Computed values

Task: estimate the DFT (PBEsol) result for CsSrF3 in R-3c (remark: doubtful).
Answer: average nearest-neighbor distance ⟨dNN⟩ 2.507 Å and c lattice constant 16.18 Å

Q: What does RPBE give for Mg2CdZnSe4 in R-3m?
A: The theoretical bandgap energy is 0.65 eV.

Task: estimate the DFT (r2SCAN) result for Al2RuFeO6 in C2/m.
Answer: enthalpy of formation -1.27 eV atom⁻¹

Task: estimate the DFT (PBEsol) result for PbZnSSe in R3m.
Answer: cell volume per atom 27.7 Å³/atom